Calculated properties

| crystal | space group | system | functional | remark | result |
|---|---|---|---|---|---|
| hydrogenated amorphous silicon, with 10% H (modelled as H12Si108) | - | reaction Si-H + H2S → Si-SH + H2 of one molecule with one Si-H bond, at one 1.5 Å bond picked for a low transition state, with the attacked Si bonded to 1 H and 3 Si, and the leaving H to 1 Si | r2SCAN+rVV10 | a learned potential made the glass; other bonds change too; some cells of the glass have a lower form | zero-point shift in the energy of the molecular precursor state at the bond (free gas and empty glass as reference) 0.07 eV |
| gas-phase dissociative ionization e⁻ + Te(NMe2)2 → Te(NMe2) + NMe2⁺ (rearranged) + 2 e⁻ | - | - | B2GP-PLYP-D3(BJ)//ωB97X-D3(BJ) | not checked against measurements | thermochemical onset at 0 K 7.48 eV |
| *Mo(CH₂CHCHCH₂)₃ → *Mo(CH₂CHCHCH₂)₂(CH₂CHCCH₂) + *H on NH*-precovered Mo(110), 9.1 NH* nm⁻² | - | 1.75 nm² cell | r2SCAN+rVV10//rev-vdW-DF2 | the same calculation in rev-vdW-DF2 missed its lab check on clean surfaces' barriers; an adsorbed state may be short-lived; the layer has a lower arrangement that the search missed | activation energy from the adsorbed reactant 0.56 eV |
| saturated AlN(10-10) with one Al–NH₂ bond per topmost Al and one N–H bond per topmost N | - | band of the Al-N stretch of NH bonded to Al and Hf (one mode per cell) at the reacting site after the step N-H* + Hf(NMe2)4 → N-Hf(NMe2)3* + HNMe2, 0.9 nm² cell | rev-vdW-DF2 | not checked against measurements; the product may have lower forms | integrated IR absorption intensity per cell, polarised along the surface normal 54 km/mol |
| gaseous MgCp(NHtBu) | - | name: (tert-butylamido)(cyclopentadienyl)magnesium | ωB97M-V//ωB97X-D3(BJ) | - | cation relaxation energy (E_relaxed − E_neutral geometry) -0.25 eV |
| bare monoclinic ZrO2(-111) | - | surface O atom (bonded to Zr, and to Si of the adsorbate; 0.7 Å above the adsorbate-free surface's top heavy atom) beside the adsorbed product of the step SiCl3* → SiCl2* + Cl* (earlier: Si2Cl6 dissociates at its bond to SiCl3; SiCl3 = trichlorosilyl), coverage 0.75 per nm² | HSE06 ΔSCF on r2SCAN+rVV10 geometries | its lab check passed, but had no case like this; the product may have lower forms | O 1s core ionization energy (relative to the vacuum level of the surface with no adsorbate, calibrated using one experimental peak) 535.32 eV; O 1s BE shift from the substrate signal 0.14 eV |
| alpha-Al2O3 | R-3c | Rh on Al's site, charge +2, spin 1, about C1 symmetry, nucleus: O with 4 Al at 1.85 to 2.02 Å, 3.48 Å from the atom with the most spin, mean of 2 alike | HSE | - | a_iso(¹⁷O) -1.86 MHz; anisotropic ¹⁷O hyperfine coupling constant b (A∥ = a + 2b) -1.99 MHz; quadrupolar coupling constant χ of oxygen-17 2.12 MHz; EFG asymmetry (Vxx − Vyy)/Vzz 0.60; integrated spin magnetization in the atom's Voronoi volume 0.019 electrons; site-projected net spin of s character (PAW sphere) 0.001 electrons |
| Si vacancy with 3 N in place of 3 C beside it near the interface of SiO2 on the polar faces of 4H-SiC | - | 3.2 Å into the 4H-SiC from interface 1, the Si face, (0001), of 4H-SiC against SiO2 | HISS | one site in one model; the same calculation in HSE06 missed its lab check | thermodynamic charge-state transition energy (0/-1) measured from the valence band top of 4H-SiC 1.90 eV |
| MoO₂Cl₂ + SiF₄ → MoO₂ClF + SiClF₃ (gas-phase ligand exchange) | - | - | CCSD(T)//ωB97X-D3(BJ) | not checked against measurements | ΔrH(298 K) 69.0 kJ mol⁻¹ |
| IGZO | P2/m | pair made of a Hf-on-In substitution and a F interstitial defect, with its cations ordered, on the In site with 6 O neighbours at a mean 2.19 Å, net spin 1 μB at charge +1 and 0 μB at charge 0, in a metastable form at charge 0 | HISS | - | offset ΔQ of the potential energy curve minima for charge states +1 and 0 3.87 amu^½ Å; largest atomic displacement between the +1 and 0 charge states 0.22 Å |
| AlTi₂N | P6₃/mmc | diffusion of interstitial Pd | r²SCAN | - | μ(Pd) at the transition state 0 Bohr magnetons; relaxation volume at the saddle point 14.1 Å³; closest Pd-Al contact in the saddle-point configuration 2.23 Å; closest Pd-Ti contact in the saddle-point configuration 2.54 Å |
| (101) surface of α-cristobalite SiO₂ with 4.9 Q³ silanols per nm² | - | reaction O-AlMeCl* + N2O → O-AlCl(OMe)* + N2 (oxidant's insertion; following O-H* + AlMe2Cl → O-AlMeCl* + CH4; the grafted Al is bonded to one O and one OH of the surface), 1.63 nm² cell | r2SCAN+rVV10 | not checked against measurements | adsorption energy E_ads of the reactant (negative = exothermic) -0.31 eV; reaction energy from separated reactants to separated products -3.36 eV; ΔE_rxn from separated reactants to products still adsorbed on the surface -3.50 eV; ΔE for desorption of the volatile product 0.13 eV |
| the aqueous reaction HOCl + SiH(OH)2(SiH3) → HCl + Si(OH)3(SiH3) | - | undissociated molecules at 1 mol/L in pure water, no explicit solvent | ωB97M-V/SMD//B3LYP-D4 | checked against only a few measurements | reaction free energy at 25 °C -363.8 kJ mol⁻¹; electronic reaction energy ΔE -371.9 kJ mol⁻¹ |
| Sn_4 cluster on the clean RuO₂(110) surface | - | lowest flat-lying form | GGA-PBEsol | the slab's magnetism may be an artefact | shortest Sn-Sn distance in the cluster 2.96 Å; minimum distance to surface O atoms 2.07 Å; sum of the Bader charges of the cluster atoms 3.15 e; net spin magnetization of the cluster by Hirshfeld partitioning 0.0 Bohr magnetons; cluster–support adhesion energy, E_adh (gas-phase cluster fixed in the adsorbed geometry as reference, positive for binding) 8.81 eV |
| product complex of the gas-phase protonolysis Co(CH₂CHCH₂)(CO)₃ + HN(CH₃)₂ → Co(N(CH₃)₂)(CO)₃ + CH₃CHCH₂ | - | singlet | ωB97X-V | - | distance between the H and C atoms that become bonded in the reaction 1.10 Å; Mayer bond order of the H–C bond formed in the reaction 0.96 |
| a-InZnO (In:Zn = 1:3) | - | In atom (bonded to 4 O; 2.81 Å from the defect) at interstitial H (charge +1; as a hydroxyl; nearest metals Zn at 2.3 Å, Zn at 2.4 Å, In at 2.6 Å, In at 2.8 Å and In at 2.9 Å) | r²SCAN | not checked against measurements; a learned potential made the glass; without the cell's charged background, about 0.2 eV higher per unit of positive charge; with the core hole its sign may differ | In 1s binding energy shift without final-state effects, relative to the In average in the defect-free film 0.48 eV; initial-state In 1s core-level binding energy shift relative to the same atom in the defect-free structure 0.23 eV |